Computed values

HfTiNbSi$_6$ (hafnium titanium niobium silicide) (Imm2), (110) facet, film thickness 4.6 Å | PBEsol | workfunction 4.07 eV